Q: What does r2SCAN meta-GGA give for orthorhombic MoCrAl2B2 (space group Amm2, no. 38)?
A: The modulus of rigidity is 153 GPa, the Young modulus is 370 GPa, the Poisson coefficient is 0.21, the crystallographic density Dx is 5.68 g/cc, the bulk modulus (K) is 213 GPa and the universal anisotropy is 0.38.

Q: What does r²SCAN+rVV10 give for AgBSe2 (space group C2/m)?
A: The modulus of rigidity is 7.9 GPa, the Young modulus is 20.8 GPa, the Poisson coefficient is 0.31, the crystallographic density Dx is 4.77 g/cc, the bulk modulus (K) is 16.0 GPa and the universal anisotropy is 2.1.

Task: estimate the r²SCAN+rVV10 result for C12H8CdN8 (space group C2/c).
Answer: modulus of rigidity 7.3 GPa, Young modulus 19.0 GPa, Poisson coefficient 0.31, crystallographic density Dx 2.07 g/cc, bulk modulus (K) 16.4 GPa and universal anisotropy 1.9

Task: estimate the r²SCAN+U+rVV10 result for RbCrCl3 (space group C2/c).
Answer: modulus of rigidity 8.2 GPa, Young modulus 21.7 GPa, Poisson coefficient 0.32, crystallographic density Dx 3.12 g/cc, bulk modulus (K) 19.6 GPa and universal anisotropy 2.9

Task: estimate the r2SCAN meta-GGA result for orthorhombic Ti3NiIr2Ga2Al (space group Amm2, no. 38).
Answer: modulus of rigidity 95.9 GPa, Young modulus 246 GPa, Poisson coefficient 0.28, crystallographic density Dx 9.53 g/cc, bulk modulus (K) 186 GPa and universal anisotropy 0.06

Q: What does r2SCAN meta-GGA give for orthorhombic K3Al2(PO4)3 (space group Pna2_1, no. 33)?
A: The modulus of rigidity is 21.7 GPa, the Young modulus is 53.8 GPa, the Poisson coefficient is 0.24, the crystallographic density Dx is 2.44 g/cc, the bulk modulus (K) is 33.0 GPa and the universal anisotropy is 0.41.

Q: What does r2SCAN meta-GGA give for tetragonal CaPtAuAl2 (space group P4/nmm, no. 129)?
A: The modulus of rigidity is 21.6 GPa, the Young modulus is 60.6 GPa, the Poisson coefficient is 0.40, the crystallographic density Dx is 8.29 g/cc, the bulk modulus (K) is 99.7 GPa and the universal anisotropy is 0.76.

Task: estimate the r2SCAN meta-GGA result for triclinic Er2Cu(SO4)2(TeO3)2 (space group P-1, no. 2).
Answer: modulus of rigidity 38.1 GPa, Young modulus 94.8 GPa, Poisson coefficient 0.24, crystallographic density Dx 5.69 g/cc, bulk modulus (K) 60.6 GPa and universal anisotropy 0.64

Task: estimate the r²SCAN+rVV10 result for rhombohedral HfSnO3 (space group R-3, no. 148).
Answer: modulus of rigidity 25.5 GPa, Young modulus 63.4 GPa, Poisson coefficient 0.24, crystallographic density Dx 6.74 g/cc, bulk modulus (K) 23.5 GPa and universal anisotropy 7.3

Q: What does r²SCAN+U give for triclinic BaZnCo2F8 (space group P-1, no. 2)?
A: The modulus of rigidity is 23.6 GPa, the Young modulus is 61.6 GPa, the Poisson coefficient is 0.31, the crystallographic density Dx is 4.58 g/cc, the bulk modulus (K) is 47.1 GPa and the universal anisotropy is 1.5.

Q: What does r²SCAN+rVV10 give for rhombohedral RhSb3S8 (space group R-3m, no. 166)?
A: The modulus of rigidity is 23.0 GPa, the Young modulus is 57.8 GPa, the Poisson coefficient is 0.25, the crystallographic density Dx is 4.57 g/cc, the bulk modulus (K) is 31.5 GPa and the universal anisotropy is 2.3.

Task: estimate the r²SCAN+rVV10 result for monoclinic C6H3FeN2O5 (space group C2/c, no. 15).
Answer: modulus of rigidity 13.1 GPa, Young modulus 34.4 GPa, Poisson coefficient 0.32, crystallographic density Dx 2.33 g/cc, bulk modulus (K) 20.3 GPa and universal anisotropy 16

Task: estimate the r2SCAN meta-GGA result for V6W5Cr (space group Immm).
Answer: modulus of rigidity 74.5 GPa, Young modulus 201 GPa, Poisson coefficient 0.35, crystallographic density Dx 12.5 g/cc, bulk modulus (K) 223 GPa and universal anisotropy 0.51

Q: What does r2SCAN meta-GGA give for triclinic Ti7S12 (space group P-1, no. 2)?
A: The modulus of rigidity is 45.0 GPa, the Young modulus is 109 GPa, the Poisson coefficient is 0.21, the crystallographic density Dx is 3.39 g/cc, the bulk modulus (K) is 61.2 GPa and the universal anisotropy is 0.54.

Task: estimate the r²SCAN+rVV10 result for hexagonal CsMgBr3 (caesium magnesium bromide) (space group P6_3/mmc, no. 194).
Answer: modulus of rigidity 8.2 GPa, Young modulus 21.4 GPa, Poisson coefficient 0.30, crystallographic density Dx 4.14 g/cc, bulk modulus (K) 18.2 GPa and universal anisotropy 3.2

Task: estimate the r2SCAN meta-GGA result for rhombohedral Mg2HfTi (space group R3m, no. 160).
Answer: modulus of rigidity 41.0 GPa, Young modulus 102 GPa, Poisson coefficient 0.25, crystallographic density Dx 5.41 g/cc, bulk modulus (K) 67.5 GPa and universal anisotropy 0.98